Computed values

formula & case & functional & remark & energy of the heaped or upright form less the flat-lying form [eV] \\
\hline
Sn2 adsorbed on single-layer 1T-PtSe2 & unreacted on the surface & PBEsol & the same calculation in r2SCAN+rVV10 missed its lab check & 0.92 \\